a-HfAl2O5, reaction Hf-O + H2 → Hf-H + H-O of one molecule with one Hf-O bond, at one 2.09 Å bond picked for a low transition state, with the attacked Hf bonded to 6 O, and the leaving O to 2 Al and 1 Hf at angles of 99° and 111° to the bond by transition-state theory on r2SCAN+rVV10 (remark: not checked against measurements; a learned potential made the glass; other bonds change too; may be several orders of magnitude too high; the search is unsure in glasses with a metal; rough, as the saddle's unstable mode wasn't resolved; the attacked bond doesn't fully break; no tunnelling or back reaction) -> log10 of the rate per bond in s⁻¹ (in equilibrium with the gas at 1 bar, 25 °C) -18.4
amorphous H12Si108 (a-Si:H, 10 at.% H), reaction Si-H + CH3OH → Si-OCH3 + H2 of one molecule with one Si-H bond, at one 1.5 Å bond picked for a low transition state, with the attacked Si bonded to H at 1.50, Si at 2.32, Si at 2.36 and Si at 2.37 Å, and the leaving H to 1 Si by transition-state theory on r2SCAN+rVV10 (remark: not checked against measurements; a learned potential made the glass; other bonds change too; some cells of the glass have a lower form; no tunnelling or back reaction) -> log10 of the rate per bond in s⁻¹ (in equilibrium with the gas at 1 bar, 400 °C) -4.8, log10 of the rate per bond in s⁻¹ (in equilibrium with the gas at 1 bar, 900 °C) -0.7
amorphous GeSe2, reaction Se-Se + HBr → Se-Br + H-Se of one molecule with one Se-Se bond, at one 2.35 Å bond picked as typical, with the attacked Se bonded to 1 Se and 1 Ge, and the leaving Se to 1 Se and 1 Ge at an angle of 91° to the bond by transition-state theory on r2SCAN+rVV10 (remark: not checked against measurements; a learned potential made the glass; includes a lasting rearrangement of the glass; no tunnelling or back reaction) -> log10 of the rate per bond in s⁻¹ (in equilibrium with the gas at 1 bar, 400 °C) -2.6, log10 of the rate per bond in s⁻¹ (in equilibrium with the gas at 1 bar, 900 °C) 1.0
borophosphosilicate glass with three B and two P to 14 Si (modelled as Si28B6P4O75), reaction Si-O + CH3OH → Si-OCH3 + H-O of one molecule with one Si-O bond, at one 1.66 Å bond picked for a low transition state, with the attacked Si bonded to 4 O, and the leaving O to 1 P and 1 Si at an angle of 123° to the bond by transition-state theory on r2SCAN+rVV10 (remark: not checked against measurements; the glass is a bond-switching model; other bonds change too; may be several orders of magnitude too high; rough, as the saddle's unstable mode wasn't resolved; includes a lasting rearrangement of the glass; a higher saddle may lie on the way; no tunnelling or back reaction) -> log10 of the rate per bond in s⁻¹ (in equilibrium with the gas at 1 bar, 25 °C) 1.4